DFT results

the product complex of the gas-phase protolysis InF3 + PH3 → In(PH2)F2 + HF, singlet | PBE0-D3(BJ)//ωB97X-D3(BJ) (remark: not checked against measurements) | ΔH(298 K) relative to separated reactants: -100.7 kJ mol⁻¹
gas-phase WO2Cl2···Al(C2H5)3 adduct formed prior to ligand exchange to WO2(C2H5)Cl and Al(C2H5)2Cl, singlet state | PBE0-D3(BJ)//ωB97X-D3(BJ) (remark: not checked against measurements) | ΔH(298 K) relative to separated reactants: -67.2 kJ mol⁻¹